DFT results

Calculations on the (001) surface of ZrSnS3 (Pnma) (ending in S over Sn) with r2SCAN+rVV10 yield an average surface stress (fxx + fyy)/2 (positive in tension) of 0.1 N/m.
With r2SCAN, we obtain for the (111) face of Ru2CrGe (Fm-3m, cubic) (terminated by a half-occupied layer of Ge, with Ru beneath) an average surface stress (fxx + fyy)/2 (positive in tension) of 1.6 N/m.
With r2SCAN, we obtain for the (100) face of RhAs3 (Im-3, cubic) (terminated by a half-occupied layer of As, with As and Rh beneath) an average surface stress (fxx + fyy)/2 (positive in tension) of 1.0 N/m.
With r2SCAN, we obtain for the (100) face of YbPdIn2 (Cmcm, orthorhombic) (YbPdIn2-terminated, with YbPdIn2 beneath) an average surface stress (fxx + fyy)/2 (positive in tension) of 0.8 N/m.
With r2SCAN+U, we obtain for the (01-1) face of BaTi10O20 (P-1, triclinic) (Ba-terminated, with 5 O beneath) an average surface stress (fxx + fyy)/2 (positive in tension) of 0.5 N/m.
With r2SCAN, we obtain for the (100) face of AgBi3O6 (P2/m, monoclinic) (terminated by a half-occupied layer of O, with Bi beneath) an average surface stress (fxx + fyy)/2 (positive in tension) of -0.5 N/m.
Calculations on the (110) face of MoAl12 (Im-3, cubic) (terminated by a half-occupied layer of Al, with 2 Al and 2 Al beneath) with r2SCAN yield an average surface stress (fxx + fyy)/2 (positive in tension) of -0.4 N/m.
With r2SCAN, we obtain for the (110) face of L12 TiRh3 (terminated by a half-occupied layer of Rh, with TiRh beneath) an average surface stress (fxx + fyy)/2 (positive in tension) of 1.6 N/m.
With r2SCAN, we obtain for the (010) face of Ti3GaN (Cmcm, orthorhombic) (terminated by a half-occupied layer of Ga, with 2 Ti beneath) an average surface stress (fxx + fyy)/2 (positive in tension) of 2.1 N/m.
With r2SCAN, we obtain for the (021) surface of CaVO3 (C2/m) (ending in 2 O over O) an average surface stress (fxx + fyy)/2 (positive in tension) of -1.7 N/m.
With r2SCAN, we obtain for the (0001) face of Co2AlSi2 (P-3m1, trigonal) (Si-terminated, with Co beneath) an average surface stress (fxx + fyy)/2 (positive in tension) of 2.2 N/m.
Calculations on the (110) surface of EuSi6 (Cmcm) (ending in 2 Si over Eu) with r2SCAN yield an average surface stress (fxx + fyy)/2 (positive in tension) of -0.6 N/m.
Calculations on the (110) face of Heusler Ni2MnSn (Ni2MnSn-terminated, with Ni2MnSn beneath) with r2SCAN yield an average surface stress (fxx + fyy)/2 (positive in tension) of 2.8 N/m.
Calculations on the (010) surface of BaZnCl4 (Pbcn) (ending in 2 Cl over Ba) with r2SCAN+rVV10 yield an average surface stress (fxx + fyy)/2 (positive in tension) of 0.5 N/m.
Calculations on the (10-11) face of CoNi4 (R-3m, rhombohedral) (Ni-terminated, with Ni and Co beneath) with r2SCAN yield an average surface stress (fxx + fyy)/2 (positive in tension) of 1.8 N/m.
With r2SCAN+U, we obtain for the (010) face of BaMn(PO4)F2 (P21/c, monoclinic) (O-terminated, with Ba beneath) an average surface stress (fxx + fyy)/2 (positive in tension) of 0.1 N/m.
With r2SCAN, we obtain for the (110) surface of YCr2Al20 (Fd-3m) (ending in half a plane of CrAl over 2 Al) an average surface stress (fxx + fyy)/2 (positive in tension) of 2.4 N/m.
Calculations on the (101) surface of BaZnPF (P4/nmm) (ending in P over ZnF) with r2SCAN yield an average surface stress (fxx + fyy)/2 (positive in tension) of 0.7 N/m.
Calculations on the (101) surface of chalcopyrite TlCuS2 (I-42d) (ending in half a plane of S over Cu) with r2SCAN yield an average surface stress (fxx + fyy)/2 (positive in tension) of 0.5 N/m.
With r2SCAN, we obtain for the (20-1) face of K4Ti3S14 (C2/c, monoclinic) (terminated by a half-occupied layer of K2S4, with S, Ti, S, S, S, K, S, Ti, S, K, S, S, S, Ti, S, K2S4 and S beneath) an average surface stress (fxx + fyy)/2 (positive in tension) of 0.3 N/m.
Calculations on the (001) face of La4Pt2Bi (Cmcm, orthorhombic) (terminated by a half-occupied layer of LaBi, with La beneath) with r2SCAN yield an average surface stress (fxx + fyy)/2 (positive in tension) of 0.3 N/m.
With r2SCAN, we obtain for the (010) face of Cr2C (Pbcn, orthorhombic) (C-terminated, with 2 Cr beneath) an average surface stress (fxx + fyy)/2 (positive in tension) of 0.2 N/m.
With r2SCAN, we obtain for the (110) surface of SrPt2 (Fd-3m) (ending in half a plane of Pt over SrPt) an average surface stress (fxx + fyy)/2 (positive in tension) of 1.1 N/m.
Calculations on the (10-11) surface of Sc2BiSe (R-3m) (ending in half a plane of Se over Sc) with r2SCAN yield an average surface stress (fxx + fyy)/2 (positive in tension) of 0.5 N/m.
With r2SCAN, we obtain for the (01-12) face of Pd6Te (R-3m, rhombohedral) (Pd-terminated, with Pd, Pd and Te beneath) an average surface stress (fxx + fyy)/2 (positive in tension) of 0.5 N/m.
Calculations on the (001) face of IrAu4Zn5 (P4/mmm, tetragonal) (terminated by a half-occupied layer of Zn, with Au, Zn, Au, Zn and Ir beneath) with r2SCAN yield an average surface stress (fxx + fyy)/2 (positive in tension) of 2.0 N/m.
With r2SCAN, we obtain for the (010) face of LiYW2O8 (P2/c, monoclinic) (terminated by 4 O, with Y beneath) an average surface stress (fxx + fyy)/2 (positive in tension) of 0.4 N/m.
With r2SCAN, we obtain for the (100) surface of Sc2MoO6 (P42/mnm) (ending in O over 2 O) an average surface stress (fxx + fyy)/2 (positive in tension) of 0.1 N/m.
Calculations on the (10-10) surface of Mg2Cu3Si (P63/mmc) (ending in Mg2Cu over 2 Cu) with r2SCAN yield an average surface stress (fxx + fyy)/2 (positive in tension) of 1.5 N/m.
Calculations on the (103) surface of Mg5Zn (P4/mmm) (ending in Mg over Mg and MgZn) with r2SCAN yield an average surface stress (fxx + fyy)/2 (positive in tension) of 1.2 N/m.
Calculations on the (101) face of LaNi2Ge2 (I4/mmm, tetragonal) (terminated by a half-occupied layer of La, with Ni beneath) with r2SCAN yield an average surface stress (fxx + fyy)/2 (positive in tension) of 0.7 N/m.
Calculations on the (101) face of Ba2ReO5 (Pnma, orthorhombic) (terminated by 2 O, with Ba beneath) with r2SCAN yield an average surface stress (fxx + fyy)/2 (positive in tension) of 0.6 N/m.